With LDA, we obtain for a neutral Ca vacancy in CaIn6Sn (space group P4/mmm) (32-atom cell, from the pure elements) (remark: doubtful: it includes the strain energy of another functional's geometry) a defect formation energy of 2.18 eV.
With vdW-DF, we obtain for the (1 1 0) facet of cubic mercuric fluoride (space group Fm$\bar{3}$m, no. 225) (9.8 Å thin film) an electron affinity (EA) of 5.94 eV.
With r2SCAN, we obtain for W3GeSi5 (space group Fmm2) a DOS within ~0.4 eV of E$_{F}$ of 0.113 states/eV per atom.
With MS0, we obtain for orthorhombic Ti$_{3}$MoIr intermetallic (space group Cmcm, no. 63) a computed band gap of 0.00 eV.
Calculations on a neutral Sn vacancy defect (Vac$_\text{Sn}$) in orthorhombic ordered Ba$_{0.5}$Ca$_{0.5}$SnO$_{3}$ (space group Pmn2$_{1}$, no. 31) (40-site supercell) with r2SCAN yield a total magnetic moment per cell of 4 μ_B and a maximum spin magnetic moment on a single atom of 0.652 μ_B.
Calculations on the (1 0 0) facet of tetragonal magnesium nickel silicide (MgNi$_{2}$Si$_{2}$) (space group I4/mmm, no. 139) (11.4 Å thin film) with PBEsol yield a work function φ of 4.64 eV.
Calculations on B-site Be (Be$_\text{B}$) in rhombohedral BaB$_{2}$VO$_{6}$ (space group R$\bar{3}$, no. 148) (on 1 of 8 sublattice sites) with r²SCAN+rVV10 yield a total magnetic moment per cell of 3 μ_B and a maximum spin magnetic moment on a single atom of 0.791 μ_B.
Calculations on tetragonal Hf$_{2}$Zn intermetallic (space group I4/mmm, no. 139) with PBEsol yield a DOS within ~0.4 eV of E$_{F}$ of 0.741 states/eV per atom.
With TM, we obtain for a neutral Te vacancy defect (Vac$_\text{Te}$) (site 3 of 5) in trigonal Cd$_{2}$Hg$_{4}$STe$_{5}$ (space group P3m1, no. 156) (36-atom cell, μ$_{i}$ = μ$_{i}$(pure element)) (remark: doubtful: it includes the strain energy of another functional's geometry) a defect formation energy of 2.42 eV.
Calculations on Fe4PdNi7 (space group P-1) with EAM (force field) yield a bulk modulus B$_{0}$ of 148 GPa.
Calculations on the (100) surface of MgHfBi (space group P4/nmm) (6.5 Å film) with r2SCAN yield a work function φ of 3.96 eV.
With r2SCAN, we obtain for the (1 0 0) facet of orthorhombic Sc$_{2}$S$_{2}$Se (space group Immm, no. 71) (7.4 Å thin film) a surface formation energy of 0.98 J m-2.
Calculations on tetragonal LaHf$_{2}$Ir$_{2}$ intermetallic (space group I4/mmm, no. 139) with PBEsol yield a formation enthalpy of -0.76 eV/atom.
With PBEsol, we obtain for trigonal rubidium calcium vanadium iodide (RbCaVI$_{6}$) (space group P312, no. 149) a computed band gap of 0.00 eV.
With r2SCAN, we obtain for ScHf2NiCu2Al3 (space group Amm2) a DOS within ~0.2 eV of E$_{F}$ of 0.552 states/eV per atom.
Calculations on the (100) surface of TiVN (space group P21/c) (10.0 Å film) with MS-B86bl (remark: doubtful: it includes the strain energy of another functional's geometry) yield a surface formation energy of 2.86 J m-2.
With HISS, we obtain for the (11-20) surface of InGa2AlP4 (space group P3m1) (3.9 Å film) an ionization potential of 6.53 eV.
With PBEsol, we obtain for orthorhombic Ti$_{3}$NbCo$_{4}$Cu$_{2}$ intermetallic (space group Amm2, no. 38) a volume per atom of 13.0 Å³ per atom.
Calculations on a neutral Al vacancy (next to 4 S) in AlPS2Se2 (space group P222) (24-atom cell) with r²SCAN+D3(BJ) yield an average outward displacement of the defect's nearest neighbors of -0.040 Å and a maximum change in position of a host atom of 0.735 Å.
With r2SCAN, we obtain for a (110) film of NbAu2Ag (about 8 Å thick, with Zn for the outermost Ag) a work function φ of 4.52 eV.
Calculations on a sheet of W2Mo3S5Se5 (space group Cm) (2 layers) with optB88-vdW (remark: doubtful) yield an ionization potential of 5.49 eV.
With LDA, we obtain for the (010) surface of CsPbAs (space group R3m) (15.3 Å film) (remark: doubtful: it includes the strain energy of another functional's geometry) a surface formation energy of 0.42 J m-2.
With rev-vdW-DF2, we obtain for Sc4Sb2AsTe (space group P2/m) a DOS within ~0.4 eV of E$_{F}$ of 0.367 states/eV per atom.
With HSE06, we obtain for the (1 0 0) facet of tetragonal silver antimony sulfide (space group P4mm, no. 99) (5.5 Å thin film) (remark: doubtful: it includes the strain energy of another functional's geometry) a surface formation energy of 0.05 J m-2.